First-principles data

formula	symmetry	method	remark	net magnetization [μB/atom]
SrCr2O4	Pmmn, no. 59	r²SCAN+rVV10	-	0.00
MoAs3	P21/m, no. 11	r2SCAN	-	0.00
ZrTiN2Cl2	Pmm2, no. 25	r²SCAN+rVV10	-	0.00
LiSbF6	P42/m, no. 84	PBE	-	0.00
Cu2FeHfS4	P-4m2, no. 115	r2SCAN	the magnetic order is undecided	0.04
RbBiS2	R-3m, no. 166	PBE	-	0.00
Cr2Be3B	P63/mmc, no. 194	r2SCAN	-	0.00
CN2S2Cl	Cmmm	r²SCAN+D4	-	0.00